Computed values

Compound; Space group; System; Theory; Remark; Result; experimental value
Cd2Mg3O8Zn3; Cm, #8; -; WC; -; conduction-band effective mass 0.20 m₀; -
Cu6Si; R-3m, #166; -; r2SCAN; -; "a 4.030 Å; c lattice constant 17.28 Å; density 8.390 g/cc; mean nearest-neighbour distance 2.439 Å"; -
LuSi2Zr; Amm2, #38; lattice parameters set to YLuSi2 values; LDA; -; "N(E) within ~0.2 eV of EF 0.500 states/eV per atom; avg. Fermi velocity vF 3.583 10⁵ m/s"; -
BaGd2Se3; P-3m1, #164; -; HSE06; "not the ground state; doubtful: it includes the strain energy of another functional's geometry"; ΔEf -2.03 eV/atom; -
Cr3MnSe8; R-3m, #166; (0001) in-plane biaxial strain of -4.5%, no out-of-plane cell relaxation; vdW-DF2; -; magnetic moment 0.81 μB per atom; -
CaAg6Ge2; P4/mmm; -1% biaxial strain in the (001) plane; PET-OMat-S (machine-learned potential); -; cell volume per atom 19.6 Å3/atom; -
Cu2ZnSiTe4; Aem2; -; PBEsol; -; "onset of the high-absorption region (α ≥ 10/μm) 1.281 eV; optical reflectance for 589 nm light 37.71 %; index of refraction n for 589 nm light 3.772; extinction coefficient at 589 nm 1.204; index of refraction n for 193 nm light 1.423; extinction coefficient at 193 nm 2.252"; -
CCu3S4; I-42m, #121; -; BEEF-vdW; -; cell volume per atom 16.1 Å3/atom; -
BeMgSe4Zn2; Ama2, #40; -; r2SCAN; -; conduction-band effective mass 0.17 m₀; -
CaMgP4Sn2; I-4, #82; -; LDA; -; calculated smallest direct gap 1.128 eV; -
ZrTi2Mo; P4/mmm; -; PBEsol; -; "N(E) within ~0.2 eV of EF 1.590 states/eV per atom; avg. Fermi velocity vF 2.949 10⁵ m/s"; -
antimony selenobromide; P63mc, #186; -; GW (G0W0@PBE); -; calculated E_gap 1.39 eV; SbSeBr (SbSI type, Pnma): band gap = 1.84 eV
Cu2ZnSnS2Se2; P1; P1 order with 50% unlike pairs; r2SCAN; -; cell volume per atom 21.4 Å3/atom; -
AuInNi4; C2/m, #12; -; vdW-DF-C09; -; cell volume per atom 13.1 Å3/atom; -
CuO3P; P42/mnm, #136; -; MACE-MPA-0 (machine-learned potential); -; "elastic stiffness coefficient c11 38.91 GPa; elastic stiffness coefficient c12 26.95 GPa; elastic stiffness coefficient c13 58.57 GPa; elastic stiffness coefficient c33 120.2 GPa; elastic stiffness coefficient c44 -0.15 GPa"; -
F4MnZn; Pnc2, #30; -; PET-OMat-S (machine-learned potential); "not the ground state; without LO-TO splitting"; maximum zone-center phonon frequency (no LO-TO splitting) 460 1/cm; -